At the r2SCAN+D4 level, a neutral vacant Cd site (site 1 of 2) in Cd₂S₇Zn₅ (space group R3m, no. 160) (42-atom cell) (remark: doubtful: the moment doesn't fit the electron count, so bands are partly filled on this k-mesh) shows a net spin moment of the cell of 0.750 μB and a largest spin moment on one atom of 0.111 μB.
At the HSE level, neutral antisite P on the As sublattice (next to 3 Ga and 1 In) in ordered In₀.₆Ga₀.₄P₀.₄As₀.₆ (space group Cm, no. 8) (30-atom cell) shows a calculated widest gap near the Fermi level of 0.974 eV and a calculated gap between filled and empty levels of 0.974 eV.